When the (10-11) surface of CaZn2P2 [P-3m1] (9.2 Å film) is calculated with HSE06@PBE, the theoretical band gap E_g is 1.8 eV.
We ran SevenNet-0 (machine-learned potential) on CoPtNi₂ [P4/mmm] and found that its formation energy is 0.0 eV/atom.